Calculated properties

ωB97M-V/SMD//B3LYP-D4 gives Ge–Si bond cleavage in Ge(SiH3)3-SiH3 (a cluster model of SiGe) by HF in aqueous solution (reactants plus 3 explicit H2O, etchant conc. 1 M, direct non-adduct route) (remark: this method missed its lab check) a Gibbs energy of the reactant complex relative to the separated reactants (25 °C) of 31.9 kJ/mol, a Gibbs energy of the transition state relative to the separated reactants (Ge-F forms, Ge-Si breaks and 4 H transfers, 25 °C) of 202.8 kJ/mol and a Gibbs energy of the product complex relative to the separated reactants (25 °C) of 33.4 kJ/mol.
ωB97M-V/C-PCM//B3LYP-D4 gives the aqueous cleavage of the Si-O bond of Si(OH)3-OAl(OH)2(H2O) (a cluster model of a silicate of Al) by H3PO4 (3 further explicit waters, etchant at 1 mol/L, associative path) (remark: this method missed its lab check; includes the metal's uptake of water; the metal may hold too few waters; forms with a further bridge, which can be much lower, were left out) a Gibbs energy of the reactant complex relative to the separated reactants (25 °C) of -5.7 kJ/mol, a Gibbs energy of the first transition state relative to the separated reactants (Si-O forms and 2 H transfers, 25 °C) of 49.7 kJ/mol, a Gibbs energy of the first intermediate relative to the separated reactants (adduct, 25 °C) of 22.3 kJ/mol, a Gibbs energy of the second transition state relative to the separated reactants (H transfer, 25 °C) of 42.9 kJ/mol, a Gibbs energy of the second intermediate relative to the separated reactants (adduct, 25 °C) of 26.5 kJ/mol and a Gibbs energy of the third transition state relative to the separated reactants (Si-O breaks and 2 H transfers, 25 °C) of 47.2 kJ/mol.
LC-ωPBE-D3(BJ)/SMD//B3LYP-D4 gives the hydrolysis of the Si–C bond in SiF3-CH(SiH3)2 (a cluster model of SiC or SiCO) by water in aqueous solution (in neat water with 3 additional explicit waters, associative route) (remark: this method missed its lab check) a Gibbs energy of the reactant complex relative to the separated reactants (25 °C) of 21.1 kJ/mol, a Gibbs energy of the first transition state relative to the separated reactants (2 Si-O bonds form, 25 °C) of 69.2 kJ/mol, a Gibbs energy of the intermediate relative to the separated reactants (adduct, 25 °C) of 38.0 kJ/mol, a Gibbs energy of the second transition state relative to the separated reactants (Si-C breaks and H transfer, 25 °C) of 144.2 kJ/mol and a Gibbs energy of the product complex relative to the separated reactants (25 °C) of -51.8 kJ/mol.
PBE0-D3(BJ)/SMD//B3LYP-D4 gives Si-F hydrolysis of Si(OSiH3)(OH)2-F (fluorinated SiO2 cluster model, aqueous, HF-assisted) (extra explicit waters: 3, etchant: 1 M, mechanism: associative) (remark: this method missed its lab check) a Gibbs energy of the reactant complex relative to the separated reactants (25 °C) of 11.2 kJ/mol, a Gibbs energy of the first transition state relative to the separated reactants (Si-O forms and H transfer, 25 °C) of 64.9 kJ/mol, a Gibbs energy of the intermediate relative to the separated reactants (adduct, 25 °C) of 52.1 kJ/mol, a Gibbs energy of the second transition state relative to the separated reactants (Si-F breaks and H transfer, 25 °C) of 75.8 kJ/mol and a Gibbs energy of the product complex relative to the separated reactants (25 °C) of 33.4 kJ/mol.
r2SCAN-D4/SMD//B3LYP-D4 predicts that the aqueous cleavage of the Si-Ge bond of Si(GeH3)(OH)2-GeH3 (a cluster model of SiGe) by NH2O⁻ (3 further explicit waters, etchant at 1 mol/L, associative path) (remark: this method missed its lab check) has a Gibbs energy of the reactant complex relative to the separated reactants (25 °C) of -32.1 kJ/mol, a Gibbs energy of the first transition state relative to the separated reactants (Si-O forms and H transfer, 25 °C) of 8.9 kJ/mol, a Gibbs energy of the first intermediate relative to the separated reactants (adduct, 25 °C) of -17.0 kJ/mol, a Gibbs energy of the second transition state relative to the separated reactants (Si-Ge breaks, 25 °C) of -7.9 kJ/mol, a Gibbs energy of the second intermediate relative to the separated reactants (with the bond broken and a new group on the center, 25 °C) of -40.1 kJ/mol and a Gibbs energy of the third transition state relative to the separated reactants (H transfer, 25 °C) of -38.4 kJ/mol.
r2SCAN-D4/SMD//B3LYP-D4 predicts that aqueous-phase Si–Br bond breaking induced by the OH⁻ ion in Si(SiH3)3–Br (model cluster for halogen-etched silicon) (reactants plus 3 explicit H2O, etchant conc. 1 M, direct non-adduct route) (remark: this method missed its lab check) has a Gibbs energy of the reactant complex relative to the separated reactants (25 °C) of 40.1 kJ/mol and a Gibbs energy of the product complex relative to the separated reactants (25 °C) of -84.4 kJ/mol.
LC-ωPBE-D3(BJ)/SMD//B3LYP-D4 predicts that the aqueous Si(CH2SiH3)2F-CH2SiH3 + OH⁻ reaction (Si-C bond broken, SiC or SiCO cluster model) (extra explicit waters: 3, etchant: 1 M, mechanism: associative) (remark: this method missed its lab check) has a Gibbs energy of the reactant complex relative to the separated reactants (25 °C) of 35.3 kJ/mol, a Gibbs energy of the first transition state relative to the separated reactants (Si-O forms, 25 °C) of 56.2 kJ/mol, a Gibbs energy of the intermediate relative to the separated reactants (adduct, 25 °C) of 19.5 kJ/mol, a Gibbs energy of the second transition state relative to the separated reactants (Si-C breaks and H transfer, 25 °C) of 119.8 kJ/mol and a Gibbs energy of the product complex relative to the separated reactants (25 °C) of -79.7 kJ/mol.
ωB97M-V/C-PCM//B3LYP-D4 predicts that the aqueous cleavage of the Si-O bond of SiF3-OB(OH)2 (a cluster model of borosilicate glass) by water (helped by H3PO4) (3 further explicit waters, etchant at 1 mol/L, associative path) (remark: this method missed its lab check) has a Gibbs energy of the reactant complex relative to the separated reactants (25 °C) of 22.0 kJ/mol, a Gibbs energy of the first transition state relative to the separated reactants (Si-O forms, 25 °C) of 37.3 kJ/mol, a Gibbs energy of the first intermediate relative to the separated reactants (adduct, 25 °C) of 27.0 kJ/mol, a Gibbs energy of the second intermediate relative to the separated reactants (adduct, 25 °C) of 12.7 kJ/mol, a Gibbs energy of the third intermediate relative to the separated reactants (adduct, 25 °C) of 56.6 kJ/mol and a Gibbs energy of the fourth transition state relative to the separated reactants (Si-O breaks, 25 °C) of 57.7 kJ/mol.